Calculations on Ta (110) bonded to rhombohedral perovskite-type LaAlO₃ (101̄4) with r²SCAN+rVV10 yield an equilibrium interface separation deq of 1.44 Å.
With r²SCAN+rVV10, we obtain for Li (110) bonded to fluorite-type CaF₂ (111) an equilibrium interface separation deq of 2.19 Å.
Calculations on Pd (111) bonded to lithium niobate-type LiNbO₃ (112̄0) with r²SCAN+rVV10 yield an equilibrium interface separation deq of 1.80 Å.
With r²SCAN+rVV10, we obtain for Pt(001) on Li2O(111) (antifluorite structure) an equilibrium interface separation deq of 1.95 Å.
With r²SCAN+rVV10, we obtain for TiN(001) on LaAlO3(10−10) (rhombohedral perovskite structure) an equilibrium interface separation deq of 2.01 Å.
Calculations on Bi(0001) on WO3(001) (monoclinic tungsten trioxide structure) with r²SCAN+rVV10 yield an equilibrium interface separation deq of 1.78 Å.
Calculations on Nb(110) on Y2O3(110) (bixbyite structure) with r²SCAN+rVV10 yield an equilibrium interface separation deq of 2.31 Å.
With r²SCAN+rVV10, we obtain for Bi (0001) bonded to rhombohedral trifluoride-type AlF₃ (101̄0) an equilibrium interface separation deq of 2.53 Å.
Calculations on RuAl (110) bonded to rock salt-type CaO (110) with r²SCAN+rVV10 yield an equilibrium interface separation deq of 2.32 Å.
With r²SCAN+rVV10, we obtain for CuZn (110) bonded to TiO2-terminated cubic perovskite-type SrTiO₃ (001) an equilibrium interface separation deq of 2.49 Å.
Calculations on CuAu(101) on Sc2O3(110) (bixbyite structure) with r²SCAN+rVV10 yield an equilibrium interface separation deq of 2.07 Å.
Calculations on Au (001) bonded to B-type pentoxide-type Nb₂O₅ (100) with r²SCAN+rVV10 yield an equilibrium interface separation deq of 2.39 Å.
Calculations on Sn (100) bonded to rhombohedral trifluoride-type AlF₃ (011̄2) with r²SCAN+rVV10 yield an equilibrium interface separation deq of 2.83 Å.
With r²SCAN+rVV10, we obtain for Ir (111) bonded to Sn-terminated orthorhombic perovskite-type SrSnO₃ (010) an equilibrium interface separation deq of 2.09 Å.
Calculations on Ni (111) bonded to thortveitite-type Y₂Si₂O₇ (110) with r²SCAN+rVV10 yield an equilibrium interface separation deq of 2.07 Å.
Calculations on Ag (001) bonded to shcherbinaite-type V₂O₅ (001) with r²SCAN+rVV10 yield an equilibrium interface separation deq of 1.72 Å.
With r²SCAN+rVV10, we obtain for Cr (110) bonded to TiO₂ (100) (rutile type) an equilibrium interface separation deq of 1.35 Å.
With r²SCAN+rVV10, we obtain for Cu (111) bonded to B-type pentoxide-type Ta₂O₅ (110) an equilibrium interface separation deq of 2.04 Å.
With r²SCAN+rVV10, we obtain for TiN (001) bonded to HfO₂ (001) (tetragonal zirconia type) an equilibrium interface separation deq of 2.19 Å.
With r²SCAN+rVV10, we obtain for Ni(111) on LaInO3(100) (orthorhombic perovskite structure) an equilibrium interface separation deq of 1.69 Å.
With r²SCAN+rVV10, we obtain for Cr (110) bonded to rock salt-type LiCl (110) an equilibrium interface separation deq of 2.29 Å.
Calculations on Ag (111) bonded to bismite-type Bi₂O₃ (1̄01) with r²SCAN+rVV10 yield an equilibrium interface separation deq of 2.33 Å.
With r²SCAN+rVV10, we obtain for Nb(110) on HfO2(111) (baddeleyite structure) an equilibrium interface separation deq of 1.37 Å.
Calculations on Sn(100) on ThO2(111) (fluorite structure) with r²SCAN+rVV10 yield an equilibrium interface separation deq of 2.62 Å.
Calculations on Sn(100) on LiYF4(112) (scheelite structure) with r²SCAN+rVV10 yield an equilibrium interface separation deq of 2.64 Å.
With r²SCAN+rVV10, we obtain for V(110) on Y2O3(110) (bixbyite structure) an equilibrium interface separation deq of 1.65 Å.
With r²SCAN+rVV10, we obtain for Ag(111) on Li2O(111) (antifluorite structure) an equilibrium interface separation deq of 2.60 Å.
Calculations on Ir (111) bonded to scheelite-type CaWO₄ (001) with r²SCAN+rVV10 yield an equilibrium interface separation deq of 2.28 Å.
Calculations on Sc (0001) bonded to rock salt-type LiCl (001) with r²SCAN+rVV10 yield an equilibrium interface separation deq of 2.34 Å.
Calculations on Ru(0001) on TiO2(100) (rutile structure) with r²SCAN+rVV10 yield an equilibrium interface separation deq of 1.71 Å.
Calculations on Ir(111) on Sc2O3(110) (bixbyite structure) with r²SCAN+rVV10 yield an equilibrium interface separation deq of 1.97 Å.
With r²SCAN+rVV10, we obtain for In (101) bonded to rock salt-type KBr (001) an equilibrium interface separation deq of 3.59 Å.